r²SCAN (VASP) run on SiC (P6₃mc), C substituting for Si at the (0001) triple Shockley-type stacking fault, (5,3) in Zhdanov notation,, 4H polytype, Zhdanov symbol read towards the Si-terminated face, charge state q = 0 (remark: not checked against measurements) finished: ΔE_seg = E(site nearest fault plane) − E(bulk cubic site) = 0.016 eV, ΔE_seg (most stable site near the fault vs. bulk cubic site, < 0 if bound) = -0.009 eV
DFT-r2SCAN run on Ru (Fm-3m), Co on Ru's site at the coherent twin boundary on (111) (remark: not checked against measurements) finished: E_seg at the site nearest the fault plane, negative for binding = 0.010 eV, E_seg at the most stable site near the fault, negative for binding = -0.053 eV
PBEsol on r²SCAN geometries run on Cu (Fm3̄m), substitutional S on the Cu site at the (111) intrinsic stacking fault (remark: not checked against measurements) finished: E_seg at the site nearest the fault plane, negative for binding = -0.146 eV